V6Mo3Al2Zn (Immm) was studied in r2SCAN+SOC, where its volume per atom equals 14 Å3/atom.